Calculated properties

formula  symmetry  functional  result
HgOS  R-3m  DFT-HSE06  calculated minimum direct energy gap 3.11 eV
Bi2OF4  C2/c  DD-RSH-CAM with spin-orbit coupling  calculated DD-RSH-CAM E_g(min. direct) − E_g(fundamental) 0.03 eV